Simulation summary

wurtzite zinc(II) oxide, Ag(Zn)–Na(Zn) center, charge 0, spin 1, about Cs symmetry, nucleus: Zn with 4 O at 1.95 to 2.01 Å, 3.25 Å from the atom with the most spin, mean of 2 alike by HSE → quadrupole coupling eQVzz/h of ⁶⁷Zn 12.0 MHz, field-gradient asymmetry η 0.36, net spin on the atom (in its Voronoi cell) 0.006 electrons, net s spin on the atom (in its PAW sphere) -0.003 electrons, net p spin on the atom (in its PAW sphere) -0.002 electrons, net d spin on the atom (in its PAW sphere) 0.011 electrons